1. TaTlF8 in P-1, #2: r2SCAN+rVV10 shear modulus 14 GPa, Young's modulus 35 GPa
2. GaPt2Ge in Pmn21, #31: DFT-r2SCAN shear modulus 56 GPa, Young's modulus 149 GPa
3. Fe3CoB8 in Pm: DFT-r2SCAN shear modulus 220 GPa, Young's modulus 535 GPa
4. Sc3KO5 in C2/m, #12: r2SCAN+rVV10 shear modulus 42 GPa, Young's modulus 102 GPa
5. Cu15O16 in P-1, #2: r2SCAN+U+rVV10 shear modulus 43 GPa, Young's modulus 117 GPa
6. Bi2Hg3Sb2 in R-3m, #166: r2SCAN+D4 shear modulus 11 GPa, Young's modulus 30 GPa
7. NiAs2O6 in P-31m, #162: r2SCAN+U shear modulus 96 GPa, Young's modulus 244 GPa
8. AgC2O2 in P21/c, #14: r2SCAN+rVV10 shear modulus 12 GPa, Young's modulus 32 GPa